First-principles data

Crystal  Space group  Functional  Result
Ba1 Ga2 O6 Te1  C2/c, monoclinic  r²SCAN  shortest Ga–O bond length 1.81 angstrom; shortest Te–O bond length 1.90 angstrom; shortest Ba–O bond length 2.63 angstrom
C15H15NSe2  P-1, triclinic  r²SCAN + spin-orbit coupling  r2SCAN-calculated gap including spin-orbit effects 2.94 eV
HfTi2GaC (hafnium titanium gallium carbide)  P4/mmm, tetragonal  r²SCAN  magnitude of the spin contribution to the titanium magnetic moment in the presence of SOC 0.25 μB; spin contribution to the total magnetic moment with SOC 0.93 μB per formula unit
PbSnS2 (lead tin sulfide)  Pmc21, orthorhombic  r²SCAN+rVV10 shifted to the HSE06 gap  a-axis refractive index at 589 nm 4.50; refractive index along the b axis at 589 nm 4.26; refractive index n in the crystallographic c direction at λ = 589 nm 4.15